First-principles data

formula & symmetry & system & method & result \\
\hline
Pt8Sn & I4/mmm & - & GGA-PBEsol & lowest zone-center optical phonon frequency (negative if imaginary) 84.81 cm⁻¹ \\
Nb6WZn & I4/mmm & - & r²SCAN & a 4.623 angstrom; c-axis lattice parameter 12.98 angstrom \\
NbW2Mo & Fm-3m & tantalum atom occupying a niobium lattice site, 6.25% Ta-doped & HSE & N(E) within ~0.4 eV of EF 0.401 states/eV per atom \\
V2MoSe6 & C2/m & sheet, 1 layer & r2SCAN+D3(BJ) & avg. NN distance rNN 2.431 angstrom; vertical distance between the top and bottom atoms 3.457 angstrom; a 3.311 angstrom; unit cell dimension b 17.24 angstrom \\